PBE run on NbNiSi in F-43m (remark: without LO-TO splitting) finished: maximum zone-center phonon frequency (no LO-TO splitting) = 294 cm⁻¹
EAM (force field) run on Co6 Ta1 W1 in P-6m2 (remark: without LO-TO splitting) finished: maximum zone-center phonon frequency (no LO-TO splitting) = 299 cm⁻¹
PET-OMAD-S+D3(BJ) (machine-learned potential) run on As2 Ga4 In1 Sb3 in I-4m2 (remark: without LO-TO splitting) finished: maximum zone-center phonon frequency (no LO-TO splitting) = 249 cm⁻¹
LDA run on K2TaBiO6 in P4/mmm (remark: without LO-TO splitting) finished: maximum zone-center phonon frequency (no LO-TO splitting) = 748 cm⁻¹